Simulation summary

orthorhombic Y4HfZrO10 [Amm2, No. 38]; HSE06@PBE; theoretical band gap: 5.87 eV
monoclinic InGaAl2N4 [Cm, No. 8]; HSE06@PBE; theoretical band gap: 2.92 eV
monoclinic Mg2Cd6S3Se5 [Cm, No. 8], under biaxial strain of +2% in the (001) plane, other dimensions fixed; r2SCAN; theoretical band gap: 1.33 eV
cubic trilithium antimonide [Fm-3m, No. 225], biaxial ε_∥ = +2.4%, (111) plane; B3LYP; theoretical band gap: 1.58 eV [experiment: unstrained Li3Sb (β, Fm-3m): band gap 1.25 eV]
IrCo3Si4 [R3], +1.5% shear strain between [0001] and [1-100]; HSE06 (remark: doubtful: the step to a band edge, which was taken from another method's bands, may not hold here); theoretical band gap: 0.15 eV
trigonal SnGe9Si2 [P3m1, No. 156], biaxial ε_∥ = +1.2%, (0001) plane; PBEsol; theoretical band gap: 0.00 eV
hexagonal Sn3MoS8 [P-6m2, No. 187]; PBEsol; theoretical band gap: 0.00 eV
monoclinic zirconium(IV) chloride [P2/c, No. 13], uniaxially strained by -1.2% along [100]; HSE06@PBE; theoretical band gap: 5.19 eV